Task: estimate the HISS result for LiAgPbMnCl6 (R3).
Answer: direction-averaged hole mass mh (harmonic mean) 0.872 m_e, GH 10.55 GPa, polycrystalline Young's modulus (Hill) 28.33 GPa, highest Γ-point phonon frequency of the simulation cell 253.1 1/cm, highest spin moment of any atom 4.658 μ_B and energy relative to the composition-weighted average of Ag₂PbMnCl₆ and Li₂PbMnCl₆ in their R3̄ forms 3.556 meV atom⁻¹